Computed values

When CuGa2O4 [Cmmm] is calculated with DFT (r2SCAN) (remark: the magnetic order is undecided), the net moment is 0.15 μB per atom.
When LiSb3O4Br2 [Amm2] is calculated with DFT (r2SCAN), the net moment is 0.00 μB per atom.